Q: What does r2SCAN+D4 give for sulfur on the arsenic site (S(As)) (site 1 of 2) in ordered InP0.75As0.25 in P3m1, #156 (1/6 substitution)?
A: The substitution energy is 0.12 eV.

Q: What does SOGGA11 give for CrB-type NbB?
A: The density of states within about 0.4 eV of the Fermi level is 0.247 states/eV per atom.

Q: What does r2SCAN give for the (110) Co3Pt5 surface in P4/mmm, #123 (7.6 Å thick)?
A: The density of states within about 0.2 eV of the Fermi level is 0.908 states/eV per atom, the spin polarisation near the Fermi level is -46.74 % and the largest spin moment on one atom is 2.264 μB.

Task: estimate the WC result for Pd2Ni3GeSi3 in Amm2, #38.
Answer: volume 12.9 Å³/atom

Q: What does HISS give for the (100) surface of RhPdAs in P4/nmm (7.7 Å film)?
A: The work function is 4.73 eV.

Task: estimate the r2SCAN result for scandium on the calcium site (Sc(Ca)) in CaCu3S3 in R-3, #148 (1/8 substitution).
Answer: lattice constant a 6.602 Å, lattice constant c 19.62 Å, mean distance from the doped site to its 6 nearest neighbours 2.670 Å and change in volume per atom -1.368 %

Task: estimate the r2SCAN result for Sc4HfN4 in R-3m, #166 (remark: without LO-TO splitting).
Answer: highest zone-center phonon 577 cm-1

Task: estimate the RS-DDH result for N substituting for O (site 4 of 8) in HfTiGe2O8 in Cm (1 in 24).
Answer: calculated widest gap near the Fermi level 3.753 eV, calculated gap between filled and empty levels 3.753 eV, net spin moment of the cell 1 μB and largest spin moment on one atom 0.707 μB

Q: What does r2SCAN give for indium on the manganese site (In(Mn)) in MgMnHfSe4 in Imma, #74 (1/4 substitution)?
A: The substitution energy is 0.97 eV.

Q: What does HSE06 give for the (010) Cd2HgO3 surface in Imm2, #44 (21.7 Å thick) (remark: doubtful: it includes the strain energy of another functional's geometry)?
A: The surface energy is 0.76 J/m2.

Task: estimate the HISS result for neutral selenium on the sulfur site (Se(S)) in a sheet of ZnPSeS2 (supercell size: 30 atoms).
Answer: ionization potential 6.75 eV

Q: What does r2SCAN give for lead on the aluminum site (Pb(Al)) (site 1 of 2) in InAl2As3 in Cc, #9 (1/12 substitution)?
A: The lattice constant a is 7.169 Å, the lattice constant b is 12.44 Å, the lattice constant c is 7.168 Å, the mean distance from the doped site to its 4 nearest neighbours is 2.762 Å and the change in volume per atom is 2.523 %.

Q: What does PET-OMat-S (machine-learned potential) give for the (001) FeCo6Ni5 surface in Immm, #71 (5.2 Å thick)?
A: The surface energy is 2.49 J/m2.

Q: What does MACE-MPA-0 (machine-learned potential) give for Mn9Fe3Co2Ge2 in Pm, #6?
A: The bulk modulus is 120 GPa.

Q: What does HSE06 give for Sr2AuAsO6 in C2/m, #12?
A: The lattice constant a is 10.65 Å, the lattice constant b is 5.272 Å, the lattice constant c is 5.053 Å, the density is 6.850 g/cm³, the mean distance to the nearest neighbour is 1.982 Å and the β of the conventional cell is 111.8 °.

Q: What does r2SCAN give for copper on the silicon site (Cu(Si)) in LaPd2Al4Si in P4/nmm, #129 (1/4 substitution) (remark: doubtful)?
A: The substitution energy is 1.21 eV.